HSE06 predicts that LaAgAsO (P4/nmm, No. 129) has a calculated band gap of 0.00 eV.
HSE06 gives La2V2N5 (P1, No. 1) a calculated band gap of 1.46 eV.
HSE06 gives Ca2S (R-3m, No. 166) a calculated band gap of 0.00 eV.
HSE06 predicts that Rb3NaCu2P2 (Pm, No. 6) has a calculated band gap of 1.64 eV.
r²SCAN predicts that Hf15SiO32 (P1, No. 1) has a calculated band gap of 4.74 eV.
HSE06 gives CsTaV2O8 (P21/m) a calculated band gap of 4.22 eV.
HSE06 gives Cs4Bi2CuCl12 (C2/m, No. 12) a calculated band gap of 1.93 eV.
r2SCAN+U+rVV10 predicts that CoCl3F4 (P-1, No. 2) has a calculated band gap of 0.00 eV.